Simulation summary

- monoclinic InGaAl4N2P4 (space group Cm, #8): SCAN+rVV10 (remark: doubtful: it includes the strain energy of another functional's geometry) ΔHf -0.69 eV atom⁻¹
- triclinic Ag3AuO6 (space group P1, #1): MACE-MPA-0 (machine-learned potential) ΔHf -0.12 eV atom⁻¹